DFT results

| compound | case | functional | remark | reaction threshold energy from thermochemistry at 0 K [eV] |
|---|---|---|---|---|
| gas-phase dipolar dissociation e⁻ + Al(OH2) → H2O⁺ + Al⁻ + e⁻ | - | r2SCAN-D4//ωB97X-D3(BJ) | not checked against measurements; a structure keeps a stray imaginary mode; the neutral has a lower form | 12.13 |
| electron-impact cracking of AsClBr gas to AsBr⁺ + Cl + 2e⁻ | - | CCSD(T)//ωB97X-D3(BJ) | not checked against measurements | 11.77 |
| gas-phase dissociative electron attachment e⁻ + GeH2(PMe3) → GeH(PMe3)⁻ + H | - | PBE0-D3(BJ)//ωB97X-D3(BJ) | not checked against measurements | 2.52 |
| gas-phase ion-pair formation e⁻ + Ta(NtBu)(NEt2)3 → Ta(NEt2)3⁺ + NtBu⁻ + e⁻ | - | ωB97M-V//ωB97X-D3(BJ) | not checked against measurements | 10.64 |
| gas-phase dissociative electron attachment e⁻ + Y(vinyl)Cl2 → YCl2 + C2H3⁻ | - | B2GP-PLYP-D3(BJ)//ωB97X-D3(BJ) | not checked against measurements | 2.86 |
| the gas-phase dissociative electron attachment e⁻ + BMe(NMe2) → B(NMe2) + CH3⁻ | - | CCSD(T)//ωB97X-D3(BJ) | not checked against measurements | 2.75 |
| gas-phase ion-pair formation e⁻ + Ir(hfac)(cod) → Ir(cod)⁺ + hfac⁻ + e⁻ | cod: 1,5-cyclooctadiene, hfac: hexafluoroacetylacetonato | ωB97M-V//ωB97X-D3(BJ) | not checked against measurements | 7.30 |
| gas-phase dissociative electron attachment e⁻ + TaCl3(OEt) → TaCl3 + OEt⁻ | - | r2SCAN-D4//ωB97X-D3(BJ) | not checked against measurements; a ground state's spin is unsure | 2.95 |
| Mo(CO)(NO)⁻ + CO channel of dissociative attachment to Mo(CO)2(NO) in the gas phase | - | PBE0-D3(BJ)//ωB97X-D3(BJ) | not checked against measurements | 0.61 |
| RuH⁻ + PF3 channel of dissociative attachment to RuH(PF3) in the gas phase | - | r2SCAN-D4//ωB97X-D3(BJ) | not checked against measurements | 1.55 |
| electron-impact polar dissociation of LiI gas to I⁻ + Li⁺ | - | PBE0-D3(BJ)//ωB97X-D3(BJ) | not checked against measurements | 6.00 |
| the gas-phase dissociative ionization e⁻ + CoCl(OH) → CoCl⁺ + OH + 2 e⁻ | - | r2SCAN-D4//ωB97X-D3(BJ) | not checked against measurements | 12.87 |
| the gas-phase dissociative ionization e⁻ + AlH2(OH) → AlH2⁺ + OH + 2 e⁻ | - | CCSD(T)//ωB97X-D3(BJ) | not checked against measurements | 12.68 |
| gas-phase dissociative ionization e⁻ + Ta(NtBu)H3 → TaH3 + NtBu⁺ (rearranged) + 2 e⁻ | - | PBE0-D3(BJ)//ωB97X-D3(BJ) | not checked against measurements | 12.39 |
| the gas-phase dissociative ionization e⁻ + SiMe(OMe)3 → SiMe(OMe)2⁺ + OCH3 + 2 e⁻ | - | ωB97M-V//ωB97X-D3(BJ) | not checked against measurements | 11.08 |
| gas-phase ion-pair formation e⁻ + MoCp2Br2 → MoCp2Br⁺ + Br⁻ + e⁻ | - | B2GP-PLYP-D3(BJ)//ωB97X-D3(BJ) | not checked against measurements; a ground state's spin is unsure | 5.47 |
| electron-induced heterolytic dissociation Ir(CO)(PH3) → Ir(CO)⁻ + PH3⁺ in the gas phase | - | CCSD(T)//ωB97X-D3(BJ) | not checked against measurements; includes a large, rough spin-orbit shift | 10.14 |
| the gas-phase dissociative ionization e⁻ + CH2FBr → CH2Br⁺ + F + 2 e⁻ | - | r2SCAN-D4//ωB97X-D3(BJ) | - | 13.32 |
| dissociative electron attachment to gas-phase Ga(NH2)2 forming NH2⁻ and Ga(NH2) | - | CCSD(T)//ωB97X-D3(BJ) | not checked against measurements | 0.90 |
| gas-phase dissociative ionization e⁻ + MoMeF5 → MoF5 + CH3⁺ + 2 e⁻ | - | PBE0-D3(BJ)//ωB97X-D3(BJ) | not checked against measurements | 11.02 |
| gas-phase dissociative electron attachment e⁻ + InMe2(OSiH3) → InMe2⁻ + SiH3O | - | PBE0-D3(BJ)//ωB97X-D3(BJ) | not checked against measurements | 2.96 |
| electron-induced heterolytic dissociation MoCl5(NH2) → MoCl5⁻ + NH2⁺ in the gas phase | - | r2SCAN-D4//ωB97X-D3(BJ) | not checked against measurements | 8.75 |
| electron-induced heterolytic cleavage of gas-phase Te(SH) into the Te cation and the SH anion | - | PBE0-D3(BJ)//ωB97X-D3(BJ) | not checked against measurements | 9.19 |
| the gas-phase dissociative ionization e⁻ + MoMeCl3 → MoCl3⁺ + CH3 + 2 e⁻ | - | PBE0-D3(BJ)//ωB97X-D3(BJ) | not checked against measurements | 11.24 |